First-principles data

harmonic transition-state theory on r2SCAN+rVV10//rev-vdW-DF2 predicts that decomposition of adsorbed AlH2(CH3) to adsorbed AlH2 and adsorbed CH3 on Al/Ni-terminated NiAl(110) (remark: the same calculation in rev-vdW-DF2 missed its lab check on barriers) has a log₁₀ of the forward rate constant k_f (s⁻¹) at 200 °C of 3.6, a log₁₀ of the forward rate constant k_f (s⁻¹) at 300 °C of 5.1, a log₁₀ of the forward rate constant k_f (s⁻¹) at 400 °C of 6.2, a log10(k_rev/s⁻¹) at 300 °C, per site at unit coverages of 10.8 and a reactive sticking coefficient at 300 °C (log10) of 0.0.
harmonic transition-state theory on r2SCAN+rVV10//rev-vdW-DF2 gives the reaction Ta(N(CH3)2)2(NH2)* → Ta(N(CH3)2)(NH2)* + N(CH3)2* on N-terminated ε-TaN(10-11) (remark: the same calculation in rev-vdW-DF2 missed its lab check on barriers) a log₁₀ of the forward rate constant k_f (s⁻¹) at 200 °C of 4.8, a log₁₀ of the forward rate constant k_f (s⁻¹) at 300 °C of 6.1, a log₁₀ of the forward rate constant k_f (s⁻¹) at 400 °C of 7.1 and a log10(k_rev/s⁻¹) at 300 °C, per site at unit coverages of 3.3.
r2SCAN-D4//ωB97X-D3(BJ) (ωB97X-V for some structures) predicts that a reaction intermediate of MoF5 + Al(CH3)2Cl → MoClF4 + Al(CH3)2F (ligand exchange, gas phase) (doublet, with both the old and the new bonds) (remark: not checked against measurements) has an enthalpy change from the free reactants at 298 K of -149.2 kJ mol⁻¹.
B3LYP-D4/C-PCM gives the third transition state in the aqueous cleavage of the Al-O bond of Al(OH)2(H2O)-OSi(OH)3 (a cluster model of a silicate of Al) by H3PO4 (3 further explicit waters, etchant at 1 mol/L, a path on which the metal first binds the new group; at this point: 2 H transfers) an Al–O_LG distance (LG: leaving group) of 1.906 Å and a magnitude of the imaginary frequency ν‡ of 470 cm⁻¹.